cubic copper(I) tetracyanoborate (P-43m), -2.4% biaxial strain in the (111) plane | DFT (PBEsol) | volume 15.3 Å³/atom
cubic Sr2GaPO6 (Fm-3m) | PET-OMAD-S (machine-learned potential) | volume 10.4 Å³/atom